First-principles data

K2BaMo2O8 [R-3m], neutral O vacancy (2-fold site), 26-atom cell, from the pure elements / AM05 (remark: doubtful: it includes the strain energy of another functional's geometry) / formation energy 5.06 eV
rhombohedral Au-Ag-Sn compound Au2AgSn4 [R-3m, rhombohedral], (10-11) slab, 7.8 Å film / PBEsol / calculated band gap 0.00 eV
trigonal Nb-W-Mn compound NbWMn4 [P-3m1, trigonal], (10-10) slab, 12.2 Å film / PET-OMat-S (machine-learned potential) / surface energy 2.93 J/m²
orthorhombic Mg2GaPN4 [Pmn2_1, orthorhombic], S_N defect (site 3 of 3), 1 in 16 / r2SCAN / lattice constant a 6.407 Å / lattice constant b 5.678 Å / lattice constant c 5.097 Å / mean distance from the doped site to its nearest neighbour 2.193 Å / change in volume per atom 5.561 %